Calculated properties

When NaAc2FeS6 in Fm-3m is calculated with BEEF-vdW, the net magnetization is 0.29 Bohr magnetons per atom.
We ran MS1 on rubidium manganese chloride (RbMnCl3) in Pm-3m and found that its net magnetization is 0.00 Bohr magnetons per atom.
When copper zinc fluoride (CuZnF5) in C2/m (cell parameters taken from CuHgF5) is calculated with GGA-PBEsol, the net magnetization is 0.15 Bohr magnetons per atom.
We ran HSE06 hybrid DFT on the Co-Pt-Mn compound CoPt3Mn4 in C2/m (remark: not the ground state) and found that its net magnetization is 2.47 Bohr magnetons per atom.
When vanadium bismuth oxide (VBiO3) in Pnma is calculated with PBE+U, the net magnetization is 0.40 Bohr magnetons per atom.
When the Hf-Fe-Co compound Hf3FeCo2 in P-3m1 is calculated with GGA-PBEsol, the net magnetization is 0.30 Bohr magnetons per atom.
When the Fe-Pt compound Fe5Pt3 in I4/mmm is calculated with r2SCAN meta-GGA, the net magnetization is 2.04 Bohr magnetons per atom.
When gadolinium nickel aluminum germanide (Gd2Ni8AlGe) in Immm is calculated with HSE06 hybrid DFT, the net magnetization is 1.09 Bohr magnetons per atom.